First-principles data

Crystal & System & Theory & Remark & Atoms-in-molecules (AIM) charge on Cl in the ground state [e] & Q$_{Bader}$ of Cl (final state, incl. core-hole charge) [e] & Bader electron gain ΔN of the adsorbate in response to core ionization (overestimates the transferred charge) & max–min spread in initial-state Cl 2p3/2 chemical shifts among like atoms [eV] \\
\hline
trimethylsilylated α-cristobalite SiO$_2$(101) (2.4 OSiMe3/nm², 2.4 OH/nm²) & Cl atom (bonded to Ga; one of 3 alike) of intact adsorbed GaCl3, adsorbate coverage of 0.61 per nm² & r2SCAN on r2SCAN+rVV10 geometries & one of several forms of this termination & -0.57 & 0.13 & 0.12 & 0.23 \\